compound & symmetry & system & functional & remark & result \\
\hline
vanadium molybdenum selenide (V2MoSe6) & P-1 & - & rVV10 & - & D(E) averaged from about 0.4 eV below to about 0.4 eV above EF 0.497 states/eV per atom \\
titanium silicide (Ti10Si7) & P-31m & As substitutional on Si (12-fold site), 1 in every 14 substituted & LDA & - & D(E) averaged from about 0.4 eV below to about 0.4 eV above EF 0.723 states/eV per atom \\
Yb2O2S & P-3m1 & neutral O vacancy, 30-atom cell & PBEsol & - & D(E) averaged from about 0.4 eV below to about 0.4 eV above EF 4.724 states/eV per atom \\
hafnium tantalum molybdenum carbide (HfTa2MoC4) & I-4m2 & neutral Hf vacancy, 32-atom host supercell & r2SCAN+SOC & - & D(E) averaged from about 0.4 eV below to about 0.4 eV above EF 0.240 states/eV per atom \\
In4AgCu3Hf4Mg4 & P-43m & - & r2SCAN & doubtful & D(E) averaged from about 0.4 eV below to about 0.4 eV above EF 0.394 states/eV per atom \\
HfZrSn intermetallic & P31m & Nb substitutional on Hf, 1 in every 9 substituted & rev-vdW-DF2 & - & D(E) averaged from about 0.4 eV below to about 0.4 eV above EF 0.583 states/eV per atom \\
Y5SnTe4 & I4/m & neutral H interstitial, 30-atom cell & MS-B86bl & - & D(E) averaged from about 0.4 eV below to about 0.4 eV above EF 0.437 states/eV per atom \\
molybdenum & - & - & PBEsol & - & D(E) averaged from about 0.4 eV below to about 0.4 eV above EF 0.681 states/eV per atom \\
iron silicide (Fe2Si3) & P-3m1 & neutral Si vacancy (11-fold site), 30-atom host supercell & mBEEF & - & D(E) averaged from about 0.4 eV below to about 0.4 eV above EF 0.665 states/eV per atom \\
TiNb2Ru4Al intermetallic & R-3m & - & r2SCAN+SOC & - & D(E) averaged from about 0.4 eV below to about 0.4 eV above EF 0.545 states/eV per atom \\
cobalt silicide (Co3Si) & P6_3/mmc & Mg substitutional on Co, 1 in every 18 substituted & PBEsol & - & D(E) averaged from about 0.4 eV below to about 0.4 eV above EF 1.323 states/eV per atom \\
IrCo7 intermetallic & Fm-3m & - & TM & - & D(E) averaged from about 0.4 eV below to about 0.4 eV above EF 1.140 states/eV per atom; spin polarization around the Fermi energy -53.38 %; highest spin moment of any atom 1.879 Bohr magnetons \\